Simulation summary

Q: What does r²SCAN+SOC give for ZnY6Se5 (C2/m, No. 12)?
A: The density of states within about 0.4 eV of the Fermi energy is 0.345 states/eV per atom.

Q: What does rVV10 give for an antimony-for-selenium substitution (SbSe) (site 6 of 6) in TiHfSSe3 (P3m1, No. 156) (1/18 substitution)?
A: The density of states within about 0.4 eV of the Fermi energy is 0.435 states/eV per atom.

Task: estimate the optB88-vdW result for LaNiN (P42/mmc).
Answer: density of states within about 0.4 eV of the Fermi energy 0.550 states/eV per atom

Task: estimate the r2SCAN meta-GGA result for a neutral vacancy on the copper sublattice (VCu) (site 4 of 5) in Cu11NiPt4 (Fmmm, No. 69) (32-atom simulation cell).
Answer: density of states within about 0.4 eV of the Fermi energy 0.639 states/eV per atom

Q: What does HSE12 give for a neutral vacancy on the calcium sublattice (VCa) (16-fold site) in AlCu2Ni6Ca3 (C2/m, No. 12) (36-atom simulation cell)?
A: The density of states within about 0.4 eV of the Fermi energy is 0.292 states/eV per atom.

Task: estimate the r2SCAN meta-GGA result for rock-salt scandium nitride (Fm-3m, No. 225).
Answer: density of states within about 0.4 eV of the Fermi energy 0.016 states/eV per atom

Task: estimate the DFT (PBEsol) result for a silver-for-palladium substitution (AgPd) (site 1 of 5) in Pd14MnNb (P4/mmm, No. 123) (1/28 substitution).
Answer: density of states within about 0.4 eV of the Fermi energy 0.997 states/eV per atom, spin polarization near the Fermi level 0.26 %, M_tot per cell 8.837 μB and maximum local spin moment 3.844 μB

Task: estimate the DFT (PBEsol) result for neutral oxygen in an interstitial position (O_i) in PtFeHf4 (P4/mcc, No. 124) (24-atom simulation cell).
Answer: density of states within about 0.4 eV of the Fermi energy 0.988 states/eV per atom